F on O's site in amorphous In-Ga-Zn oxide (In:Ga:Zn = 10:1:1) (at an O site originally bonded to Ga at 1.87 Å, In at 2.19 Å, In at 2.31 Å, Fermi level at the conduction band minimum, against ½F2 and ½O2) was studied in HSE06 (relaxed in HSE06) (remark: a learned potential made the glass; not checked against measurements; one site in one model; includes a lasting rearrangement of the glass), where its formation energy (charge -1) equals 1.44 eV.

Within optB88-vdW//rev-vdW-DF2, CHNCHO(ads) on Cu(111) (remark: the same calculation in rev-vdW-DF2 missed its lab check) is found to have a formation energy (against CH4(g), NH3(g), H2O(g) and H2(g)) of 4.24 eV.

adsorbed CN on Ir(111) with preadsorbed CH at 7.8 per nm² (1.03 nm² surface supercell) was studied in optB88-vdW//rev-vdW-DF2 (remark: the same calculation in rev-vdW-DF2 missed its lab check on clean surfaces), where its formation energy (against CH4(g), NH3(g) and H2(g)) equals 2.18 eV and its change in adsorption energy from the clean surface (positive if weaker) equals -0.17 eV.

SiClI₂* on Si/Ti-terminated Ti₅Si₃(0001) was studied in optB88-vdW//rev-vdW-DF2 (remark: the same calculation in rev-vdW-DF2 missed its lab check; the program warned about an electronic state; some starts fell apart, so it may be short-lived), where its formation energy (against HCl(g), SiH4(g), HI(g) and H2(g)) equals -5.38 eV.

Within optB88-vdW//rev-vdW-DF2, chain-C6 adsorbed on Si-terminated CoSi2(111) (chain-C6: a chain of bare carbon atoms) (remark: the same calculation in rev-vdW-DF2 missed its lab check; the surface itself rearranges) is found to have a formation energy (against CH4(g) and H2(g)) of 11.62 eV.

Within DD-PBE0, F on O's site in amorphous In-Ga-Zn oxide (In:Ga:Zn = 4:1:1) (at an O site originally bonded to In at 2.05 Å, In at 2.18 Å, In at 2.26 Å, In at 2.46 Å, Fermi level at the conduction band minimum, against ½F2 and ½O2) (remark: a learned potential made the glass; not checked against measurements; one site in one model) is found to have a formation energy (charge +1) of -1.31 eV and a formation energy (charge -1) of 0.42 eV.

MoH2(EtCp) adsorbed on Mo(110) was studied in rev-vdW-DF2 (remark: this method missed its lab check), where its formation energy (against Mo(s), CH4(g) and H2(g)) equals 4.31 eV.

NH₂NH(ads) on Ru(0001) was studied in optB88-vdW//rev-vdW-DF2 (remark: the same calculation in rev-vdW-DF2 missed its lab check), where its formation energy (against NH3(g) and H2(g)) equals 0.08 eV.